DFT results

## rutile TiO₂/SnO₂ (100) superlattice, 3:3 cation layers per repeat, no external stress
r2SCAN+rVV10 results
remark: not checked against measurements
formation energy from 0.5 rutile TiO₂ and 0.5 rutile SnO₂: 67.8 meV per formula unit